First-principles data

When intermetallic Au3Zn8 (space group C2/m, no. 12) is calculated with r²SCAN, the atomic volume is 14.8 Å³ per atom.